Calculated properties

## Ba3Ag4Sn2 [#12], (001) face, film thickness 9.3 Å
HSE06 results
remark: doubtful: it includes the strain energy of another functional's geometry
E_surf: 0.4 J m-2

## ScCoAl5 [P4/mmm]
r2SCAN+rVV10 results
average DOS within approximately ±0.4 eV of the Fermi level: 0.308 states/eV per atom

## Hf4ZrC2N3 [#107]
HSE06 results
average DOS within approximately ±0.2 eV of the Fermi level: 0.204 states/eV per atom

## Ir5Rh4 [#139], (100) face, film thickness 12.1 Å
HISS results
remark: doubtful: it includes the strain energy of another functional's geometry
E_surf: 3.0 J m-2

## Y2Ni6B [#225]
r2SCAN+rVV10 results
cell volume per atom: 13 A^3/atom

## MoGeSi [P4/nmm], neutral Si vacancy, 24-atom cell
MS1 results
average DOS within approximately ±0.4 eV of the Fermi level: 0.339 states/eV per atom

## Ti2PtNiAl2 [#187], (11-20) face, film thickness 4.3 Å
r2SCAN+rVV10 results
average DOS within approximately ±0.2 eV of the Fermi level: 1.070 states/eV per atom

## Ti2MoFe [#123], (110) face, film thickness 8.5 Å
optPBE-vdW results
theoretical E_gap: 0.0 eV